hydroxylated α-cristobalite SiO2(101) (single silanols, 4.9 OH/nm²), band of the bend of OH bonded to Hf and Si (mixed with the bend of OH bonded to Si; motion of the slab's own bonds; the higher in wavenumber of 2 such; 2 modes per cell) at the reacting site before the step Hf-O-H* + HfCl4 → Hf-O-HfCl3* + HCl (earlier: HfCl4 binds at O-H and loses Cl as HCl, then H2O replaces the grafted group's Cl with OH, releasing HCl (three times)), 1.6 nm² cell | r2SCAN+rVV10 | assigned motion's contribution to the vibrational band: 40 %